Fe₇Al₂ (space group P3̄m1), +2.4% (0001) biaxial strain by r²SCAN → average DOS within approximately ±0.2 eV of the Fermi level 0.493 states/eV per atom, spin polarisation near the Fermi level -38.96 %, max. atomic spin moment ms 2.728 Bohr magnetons, energy difference ΔE with respect to the unstrained lattice 15.53 meV/atom, average in-plane normal stress (+ tensile, − compressive) 8.277 GPa
Sc₃Pt₂Al (space group Immm) by LDA → mean atomic volume 18.0 Å³/atom
La₂PdSi₃ (space group Pmm2), +2% (001) biaxial strain by r²SCAN → average DOS within approximately ±0.2 eV of the Fermi level 0.393 states/eV per atom, energy difference ΔE with respect to the unstrained lattice 9.063 meV/atom, average in-plane normal stress (+ tensile, − compressive) 3.176 GPa
Hg₂Te₂Se₃S (space group Cm) by PET-OMat-S+D3(BJ) (machine-learned potential) → lowest zone-center optical phonon frequency (negative if imaginary) 35.15 cm⁻¹